{"compound": "ZnInGaO4 (indium gallium zinc oxide)", "space_group": "#160", "system": "vacancy on the O sublattice, ordered model, O site with 3 Ga and 1 Zn neighbors, q = +2, defect density 1e20 cm⁻³, without phonon-carrier scattering", "method": "r2SCAN + T-matrix and Boltzmann transport", "remark": "this method missed its lab check on dopants that give free carriers; the defect's scattering is probably a little low; the change in the bonds probably reaches beyond the atoms calculated; the real, disordered material conducts heat much less well; a lower structure may have been missed; this charge state may not be the stable one", "average rate of phonon scattering by defects at 1.5 THz [ns⁻¹]": 2.3}